| Crystal | Space group | System | Functional | Remark | Result |
|---|---|---|---|---|---|
| RuIn7Ga8Sb16 | I-42m | - | r2SCAN+rVV10 | - | volume 30.9 Å³ per atom |
| Na2UO2(BO3) | Cmcm | - | DFT-HSE06 | - | largest atomic moment 0.76 μB; magnetisation 0.00 T; lead of parallel spins over the best other order -1 meV per magnetic atom |
| PtVO4 | I41md | - | r2SCAN+U+rVV10 | - | volume 10.3 Å³ per atom |
| Li9AgCd2 | P-1 | - | r2SCAN+rVV10 | - | energy of formation -0.12 eV per atom |
| Tl3HCl4 | Pmn21 | - | DFT-HSE06 | - | calculated least direct gap 3.93 eV; calculated band gap with spin-orbit coupling 3.67 eV |
| alpha-titanium monoxide | - | - | DFT-r2SCAN | - | bulk modulus 207 GPa |
| Mo2NiP(10-1) slab | P21/m | no spin | DFT-r2SCAN | perhaps lowered by a distortion | surface energy 1.99 J/m² |
| brownmillerite-type Sr2In2O5(010) slab | - | - | band alignment in G0W0 (on r2SCAN's bands) | about 1.2 eV less on a face of like energy | electron affinity by G0W0 at the most stable face 3.98 eV |
| Hf2Pd | I4/mmm | - | DFT-r2SCAN | - | density 13.31 g/cm³; energy above competing phases -46 meV/atom; cohesive energy 6.12 eV/atom; states at Fermi level 0.58 per eV per atom |
| Dy3Lu2Se7 | C2/m | - | a learned potential, on slabs that it relaxed and DFT didn't | - | mean surface energy of the equilibrium shape, from slabs that a learned potential relaxed and DFT didn't 0.77 J/m²; share of the equilibrium shape on its main form of face, from slabs that a learned potential relaxed and DFT didn't 40 %; flatness of the equilibrium shape, from slabs that a learned potential relaxed and DFT didn't 1.17; elongation of the equilibrium shape, from slabs that a learned potential relaxed and DFT didn't 1.01; sphericity of the equilibrium shape, from slabs that a learned potential relaxed and DFT didn't 0.90 |
| Hf2ZrIrN | Cmcm | - | DFT-r2SCAN | - | bulk modulus 194 GPa |
| CuMg2AlSe4 | I-42m | - | the study of doping limits (r2SCAN, against HSE06's band edges) | - | n-type doping limit below the conduction-band bottom 1.01 eV; p-type doping limit above the valence-band top 0.67 eV; lower doping limit 0.67 eV |
| Mg6HfS8 | Fm-3m | - | DFT-r2SCAN | - | elongation of the equilibrium shape 1; flatness of the equilibrium shape 1; share of the equilibrium shape on its main form of face 100 %; mean surface energy of the equilibrium shape 0.522 J/m²; formation energy of a 5 nm particle -1.607 eV per atom |
| MgZnSn(10-12) slab | P63mc | - | DFT-r2SCAN | - | surface energy 0.70 J/m² |
| Cu4HfTe4 | I-42m | - | r2SCAN+rVV10 | - | bulk modulus 60 GPa |
| BaAl5(10-11) slab | P6/mmm | - | DFT-PBEsol | - | surface energy 0.93 J/m² |
| ordered Hf0.25Zr0.75O2 | P-1 | - | DFT-r2SCAN | - | energy of formation -3.76 eV per atom |
| Zr3SnO8 | P2 | neutral vacancy on the O sublattice | DFT-r2SCAN | - | change of the net moment by a vacancy 0.00 μB |
| K2Cu4S3 | C2/m | - | DFT-r2SCAN | - | net moment 0.00 μB per atom |
| ordered CdSe0.75S0.25 | Pmn21 | Ag interstitial | a hydrogen-like model (on r2SCAN's band mass) | a hydrogen-like estimate | defect's donor level, below the conduction-band bottom 0.02 eV; defect's deepest level, from the nearer band edge 0.02 eV |
| SrAu3 | Pnma | - | r2SCAN+rVV10 | - | calculated band gap 0.00 eV |
| Lu2PtN2 | I4/mmm | - | DFT-r2SCAN | - | density 13.52 g/cm³; energy above competing phases 24 meV/atom; cohesive energy 6.40 eV/atom; states at Fermi level 0.10 per eV per atom |
| GeIr2O6 | C2/m | - | r2SCAN+rVV10 | - | energy of formation -1.05 eV per atom |
| Th5Rh2 | C2/c | (311) surface | DFT-r2SCAN | - | surface energy 1.28 J/m² |